Computed values

3R-moly disulfide [R3m, No. 160], +0.75% equibiaxial strain in (0001) | PBE+D3(BJ) | energy difference ΔE with respect to the unstrained lattice 1.517 meV atom⁻¹ | average in-plane normal stress (+ tensile, − compressive) 2.069 GPa